Simulation summary

rev-vdW-DF2 gives the surface reaction BC(ads) → B(ads) + C(ads) on Ru(0001) (remark: not checked against measurements) a reaction energy with each species adsorbed separately of -0.14 eV. r2SCAN+rVV10 predicts that the etch step *MoCl3 + *Cl → MoCl4(g) (the Mo is an adatom, and takes Cl from the terrace) on Mo(110) whose terrace holds 3.6 Cl atoms per nm² (A = 1.12 nm² per surface cell) (remark: not checked against measurements; a structure isn't fully relaxed) has an E_rxn to the adsorbed product state of 0.17 eV. r2SCAN+rVV10 gives the reaction O-H* + Ru(acac)2(CO)2 → O-Ru(acac)(CO)2* + Hacac (Ru(acac)2(CO)2 = bis(acetylacetonato)dicarbonylruthenium) on methylated amorphous SiO2 as a model for SiOCH, with 2.8 Si–CH3 nm⁻² and 1.4 OH nm⁻² (slab cell with a surface area of 1.45 nm²) (remark: not checked against measurements; one patch of a glass that a learned potential made; the slab may have a lower form) a reaction energy before product desorption, relative to the separated reactants of -0.71 eV, a ΔE_rxn (separated reactants → separated products) of 1.14 eV, an E(separated products) − E(separated reactants), with the surface annealed of 0.84 eV and a product desorption energy of 1.85 eV. RPBE//r2SCAN+rVV10 gives the reaction Cu(acac)2 → Cu(acac)* + acac* (dissociative adsorption) on bare Ir(111) (1.02 nm² cell) (remark: not checked against measurements) an energy of reaction, from isolated reactants to product of -0.12 eV.